First-principles data

AM05 run on Al4Cr3 (100) (space group I4/mmm, #139), d_slab = 4.5 Å (remark: doubtful) finished: E_vac − E_F = 3.6 eV
PBEsol run on CuFe4Hf5 (101) (space group P4/mmm, #123), d_slab = 12.1 Å finished: E_vac − E_F = 4.0 eV
PBEsol run on PtPdCu2, (110) film, about 8 Å thick, with Ag for the outermost Cu finished: E_vac − E_F = 5.0 eV
r2SCAN run on CoNi2Se4 (010) (space group C2/m, #12), d_slab = 9.0 Å finished: E_vac − E_F = 5.1 eV
HSE06 run on C4NbZr4, (001) slab, approximately 9 Å thick, indexed in the ordered unit cell, with Ge on the outermost C sites (remark: doubtful: this k-mesh is coarse for a metal) finished: E_vac − E_F = 4.5 eV
PBEsol run on BaLi2Mg2Si2 (10-10) (space group R-3m, #166), d_slab = 3.9 Å finished: E_vac − E_F = 2.6 eV
r2SCAN run on MoCo2Al (space group P4/mmm), (110) surface, 5.7 Å film finished: E_vac − E_F = 4.7 eV
r2SCAN run on Heusler HfNi2Al (space group Fm-3m), (110) surface, 8.5 Å film finished: E_vac − E_F = 4.1 eV